Cs$_3$Au$_3$Tl (space group C2/m) was studied in r²SCAN, where its occupation n_6p per Tl atom equals 1.8 and its barycentre of the filled part of the Tl 6p band referenced to the Fermi energy equals -2.57 eV. Within r²SCAN+U, NiPtIrO$_6$ (space group P$\bar{3}$1c) is found to have an occupation n_3d per Ni atom of 8.2, a barycentre of the filled part of the Ni 3d band referenced to the Fermi energy of -3.49 eV, an occupation n_5d per Pt atom of 7.5, a barycentre of the filled part of the Pt 5d band referenced to the Fermi energy of -4.27 eV, an occupation n_5d per Ir atom of 6.2 and a barycentre of the filled part of the Ir 5d band referenced to the Fermi energy of -4.81 eV. Within r²SCAN, Zr3Ru2Si4 (space group C2/m) is found to have an occupation n_4d per Zr atom of 3.1, a barycentre of the filled part of the Zr 4d band referenced to the Fermi energy of -2.58 eV, an occupation n_4d per Ru atom of 7.5, a barycentre of the filled part of the Ru 4d band referenced to the Fermi energy of -3.04 eV, an occupation n_3p per Si atom of 2.8 and a barycentre of the filled part of the Si 3p band referenced to the Fermi energy of -3.88 eV. Li4Y3BiS8 (space group R-3m) was studied in r²SCAN, where its occupation n_4d per Y atom equals 1.8, its occupation n_6s per Bi atom equals 2.0, its centre of gravity of the occupied Bi 6s states with respect to the top of the valence band equals -9.46 eV, its occupation n_6p per Bi atom equals 2.1, its occupation n_3p per S atom equals 4.9 and its centre of gravity of the occupied S 3p states with respect to the top of the valence band equals -2.00 eV. Within r²SCAN+U, Ca2SnVO6 (space group P21/c) is found to have an occupation n_5s per Sn atom of 0.6, a centre of gravity of the occupied Sn 5s states with respect to the top of the valence band of -7.83 eV, an occupation n_5p per Sn atom of 0.9, a centre of gravity of the occupied Sn 5p states with respect to the top of the valence band of -5.27 eV, an occupation n_3d per V atom of 2.9 and a centre of gravity of the occupied V 3d states with respect to the top of the valence band of -3.60 eV. Within r²SCAN, Pd5AuIn2 (space group Pbam) is found to have an occupation n_4d per Pd atom of 9.4, a barycentre of the filled part of the Pd 4d band referenced to the Fermi energy of -2.41 eV, an occupation n_5d per Au atom of 9.7, a barycentre of the filled part of the Au 5d band referenced to the Fermi energy of -4.29 eV, an occupation n_5s per In atom of 1.1 and a barycentre of the filled part of the In 5s band referenced to the Fermi energy of -5.86 eV. C$_8$H$_{14}$CaCl$_2$N$_6$O$_4$ (space group P$\bar{1}$) was studied in r²SCAN+rVV10, where its occupation n_2p per C atom equals 2.4, its centre of gravity of the occupied C 2p states with respect to the top of the valence band equals -5.54 eV, its occupation n_2p per O atom equals 4.9, its centre of gravity of the occupied O 2p states with respect to the top of the valence band equals -3.67 eV, its occupation n_2p per N atom equals 3.9 and its centre of gravity of the occupied N 2p states with respect to the top of the valence band equals -5.01 eV. Within r²SCAN+rVV10, PbAc$_2$Si$_2$S$_8$ (space group Cc) is found to have an occupation n_6s per Pb atom of 2.0, a centre of gravity of the occupied Pb 6s states with respect to the top of the valence band of -6.60 eV, an occupation n_6p per Pb atom of 1.4, an occupation n_6d per Ac atom of 1.7, an occupation n_5f per Ac atom of 0.4 and a centre of gravity of the occupied Ac 5f states with respect to the top of the valence band of -2.54 eV. La$_6$Sn$_2$BiSe$_3$ (space group C2/m) was studied in r²SCAN+rVV10, where its occupation n_4p per Se atom equals 4.6 and its barycentre of the filled part of the Se 4p band referenced to the Fermi energy equals -4.00 eV. K$_2$AgAs (space group Cmcm) was studied in r²SCAN+rVV10, where its occupation n_3p per K atom equals 6.0, its centre of gravity of the occupied K 3p states with respect to the top of the valence band equals -14.53 eV, its occupation n_4d per Ag atom equals 9.8, its centre of gravity of the occupied Ag 4d states with respect to the top of the valence band equals -4.01 eV, its occupation n_4s per As atom equals 1.8 and its centre of gravity of the occupied As 4s states with respect to the top of the valence band equals -9.58 eV. Cm$_2$O$_2$S (space group P$\bar{3}$m1) was studied in r²SCAN, where its Cm 6d orbital occupancy per atom equals 1.4, its ε_6d − E$_{VBM}$ (Cm, occupied states) equals -3.07 eV, its Cm 5f orbital occupancy per atom equals 7.1, its ε_5f − E$_{VBM}$ (Cm, occupied states) equals -1.31 eV, its occupation n_2p per O atom equals 4.8 and its centre of gravity of the occupied O 2p states with respect to the top of the valence band equals -2.94 eV. BaSrBiInO6 (space group F-43m) was studied in r²SCAN, where its occupation n_5p per Ba atom equals 5.9, its centre of gravity of the occupied Ba 5p states with respect to the top of the valence band equals -10.40 eV, its occupation n_6s per Bi atom equals 0.9, its centre of gravity of the occupied Bi 6s states with respect to the top of the valence band equals -8.51 eV, its occupation n_6p per Bi atom equals 1.1 and its centre of gravity of the occupied Bi 6p states with respect to the top of the valence band equals -3.88 eV. AgC$_2$N$_3$ (space group P3$_1$21) was studied in r²SCAN+rVV10, where its occupation n_4d per Ag atom equals 9.8, its centre of gravity of the occupied Ag 4d states with respect to the top of the valence band equals -2.15 eV, its occupation n_2p per C atom equals 2.1, its centre of gravity of the occupied C 2p states with respect to the top of the valence band equals -5.03 eV, its occupation n_2p per N atom equals 3.9 and its centre of gravity of the occupied N 2p states with respect to the top of the valence band equals -4.03 eV. Within r²SCAN, Zr$_2$Rh$_3$Ir$_3$ (space group Pmmm) is found to have an occupation n_4d per Zr atom of 3.0, a barycentre of the filled part of the Zr 4d band referenced to the Fermi energy of -3.05 eV, an occupation n_4d per Rh atom of 8.2, a barycentre of the filled part of the Rh 4d band referenced to the Fermi energy of -2.68 eV, an occupation n_5d per Ir atom of 7.9 and a barycentre of the filled part of the Ir 5d band referenced to the Fermi energy of -2.93 eV. In$_7$Ga$_4$ (space group P$\bar{6}$m2) was studied in r²SCAN, where its occupation n_5s per In atom equals 1.2, its barycentre of the filled part of the In 5s band referenced to the Fermi energy equals -4.71 eV, its occupation n_5p per In atom equals 1.6, its barycentre of the filled part of the In 5p band referenced to the Fermi energy equals -3.74 eV, its occupation n_4s per Ga atom equals 1.2 and its barycentre of the filled part of the Ga 4s band referenced to the Fermi energy equals -5.77 eV. Within r²SCAN, BiSc$_8$S$_4$ (space group I4/m) is found to have an occupation n_3p per S atom of 4.7 and a barycentre of the filled part of the S 3p band referenced to the Fermi energy of -5.50 eV. SmAu2In (space group Fm-3m) was studied in r²SCAN, where its occupation n_5p per In atom equals 2.4 and its barycentre of the filled part of the In 5p band referenced to the Fermi energy equals -2.90 eV. Tl4NpSe4 (space group C2/m) was studied in r²SCAN+rVV10, where its occupation n_4p per Se atom equals 4.4 and its centre of gravity of the occupied Se 4p states with respect to the top of the valence band equals -2.19 eV. Within r²SCAN, VRhGa (space group P$\bar{6}$2m) is found to have an occupation n_3d per V atom of 3.8, a barycentre of the filled part of the V 3d band referenced to the Fermi energy of -1.93 eV, an occupation n_4d per Rh atom of 8.3, a barycentre of the filled part of the Rh 4d band referenced to the Fermi energy of -3.27 eV, an occupation n_4s per Ga atom of 1.1 and a barycentre of the filled part of the Ga 4s band referenced to the Fermi energy of -7.49 eV. TaWGe (space group P$\bar{6}$2m) was studied in r²SCAN, where its occupation n_4p per Ge atom equals 2.9 and its barycentre of the filled part of the Ge 4p band referenced to the Fermi energy equals -4.40 eV. Pd$_2$Cu$_3$Zn$_4$ (space group C2/m) was studied in r²SCAN, where its occupation n_4d per Pd atom equals 9.6, its barycentre of the filled part of the Pd 4d band referenced to the Fermi energy equals -3.46 eV, its occupation n_3d per Cu atom equals 9.8, its barycentre of the filled part of the Cu 3d band referenced to the Fermi energy equals -3.10 eV, its occupation n_3d per Zn atom equals 10 and its barycentre of the filled part of the Zn 3d band referenced to the Fermi energy equals -7.65 eV. Pd$_8$Ge$_2$Bi (space group C2/m) was studied in r²SCAN, where its occupation n_6s per Bi atom equals 1.7, its barycentre of the filled part of the Bi 6s band referenced to the Fermi energy equals -11.44 eV, its occupation n_6p per Bi atom equals 3.1 and its barycentre of the filled part of the Bi 6p band referenced to the Fermi energy equals -3.88 eV. Ti$_8$FeSi$_2$ (space group Immm) was studied in r²SCAN, where its occupation n_3d per Ti atom equals 3.0, its barycentre of the filled part of the Ti 3d band referenced to the Fermi energy equals -1.64 eV, its occupation n_3d per Fe atom equals 6.9, its barycentre of the filled part of the Fe 3d band referenced to the Fermi energy equals -2.26 eV, its occupation n_3p per Si atom equals 3.3 and its barycentre of the filled part of the Si 3p band referenced to the Fermi energy equals -3.41 eV. VS$_2$ (space group C2/m) was studied in r²SCAN+rVV10, where its occupation n_3d per V atom equals 3.7, its barycentre of the filled part of the V 3d band referenced to the Fermi energy equals -2.96 eV, its occupation n_3p per S atom equals 4.4 and its barycentre of the filled part of the S 3p band referenced to the Fermi energy equals -3.46 eV. Within r²SCAN+rVV10, PdCrSe$_4$ (space group C2/m) is found to have an occupation n_4d per Pd atom of 8.7, a barycentre of the filled part of the Pd 4d band referenced to the Fermi energy of -3.79 eV, an occupation n_3d per Cr atom of 4.8, a barycentre of the filled part of the Cr 3d band referenced to the Fermi energy of -1.93 eV, an occupation n_4p per Se atom of 4.3 and a barycentre of the filled part of the Se 4p band referenced to the Fermi energy of -2.88 eV. Within r²SCAN, CaAgGaF$_6$ (space group P$\bar{3}$1c) is found to have an occupation n_2p per F atom of 5.7 and a centre of gravity of the occupied F 2p states with respect to the top of the valence band of -3.90 eV. Within r²SCAN+U, BaLuCo$_4$O$_7$ (space group Pna2$_1$) is found to have an occupation n_5p per Ba atom of 5.9, a centre of gravity of the occupied Ba 5p states with respect to the top of the valence band of -12.07 eV, an occupation n_5d per Lu atom of 1.2, a centre of gravity of the occupied Lu 5d states with respect to the top of the valence band of -3.69 eV, an occupation n_4f per Lu atom of 14 and a centre of gravity of the occupied Lu 4f states with respect to the top of the valence band of -2.42 eV. Within r²SCAN, Rh$_4$Sn$_3$Sb (space group Pm) is found to have an occupation n_4d per Rh atom of 8.5, a barycentre of the filled part of the Rh 4d band referenced to the Fermi energy of -2.44 eV, an occupation n_5s per Sn atom of 1.4, a barycentre of the filled part of the Sn 5s band referenced to the Fermi energy of -7.61 eV, an occupation n_5p per Sn atom of 2.5 and a barycentre of the filled part of the Sn 5p band referenced to the Fermi energy of -3.28 eV. Within r²SCAN, Y$_3$ScNi$_8$ (space group R3m) is found to have an occupation n_4d per Y atom of 2.4, a barycentre of the filled part of the Y 4d band referenced to the Fermi energy of -2.62 eV, an occupation n_3d per Sc atom of 1.9, a barycentre of the filled part of the Sc 3d band referenced to the Fermi energy of -2.26 eV, an occupation n_3d per Ni atom of 8.9 and a barycentre of the filled part of the Ni 3d band referenced to the Fermi energy of -1.97 eV. Within r²SCAN, Sc$_2$Co$_2$Si (space group C2/c) is found to have an occupation n_3d per Sc atom of 1.9, a barycentre of the filled part of the Sc 3d band referenced to the Fermi energy of -2.05 eV, an occupation n_3d per Co atom of 8.0, a barycentre of the filled part of the Co 3d band referenced to the Fermi energy of -1.94 eV, an occupation n_3p per Si atom of 3.3 and a barycentre of the filled part of the Si 3p band referenced to the Fermi energy of -3.50 eV. Rb$_2$TiPoSe$_2$ (space group C2/m) was studied in r²SCAN+rVV10, where its occupation n_4p per Rb atom equals 6.0, its centre of gravity of the occupied Rb 4p states with respect to the top of the valence band equals -10.78 eV, its occupation n_3d per Ti atom equals 2.7, its centre of gravity of the occupied Ti 3d states with respect to the top of the valence band equals -1.90 eV, its occupation n_6p per Po atom equals 4.8 and its centre of gravity of the occupied Po 6p states with respect to the top of the valence band equals -0.86 eV. PdAgZnGa (space group F$\bar{4}$3m) was studied in r²SCAN, where its occupation n_4d per Pd atom equals 9.4, its barycentre of the filled part of the Pd 4d band referenced to the Fermi energy equals -3.43 eV, its occupation n_4d per Ag atom equals 9.8, its barycentre of the filled part of the Ag 4d band referenced to the Fermi energy equals -5.74 eV, its occupation n_3d per Zn atom equals 10 and its barycentre of the filled part of the Zn 3d band referenced to the Fermi energy equals -7.87 eV.